First-principles data

Crystal & Symmetry & System & Theory & Remark & Result \\
\hline
titanium & P6$_3$/mmc & Ru_Ti at an edge ⟨a⟩ dislocation with a prismatic glide plane, Burgers vector 1/3⟨11-20⟩, line along [0001], glide plane (1-100), one defect per 9.2 Å of line & DFT (PBEsol) & - & distance from Ru to its nearest atom (at the core) 2.44 Å; Löwdin charge of Ru (at the core) -0.11 e; distance of its best site from the core's centre 4.0 Å; excess Voronoi volume of its best site in the clean core -2.1 % \\
Ru atom dissolved interstitially in amorphous TiSi$_2$O$_6$ & - & charge +1, mean over cells' lowest sites & DFT (r2SCAN) & this method missed its lab check; a learned potential made the glass; charge or spin leaves the guest in some cells & distance from Ru to its nearest atom 2.08 Å \\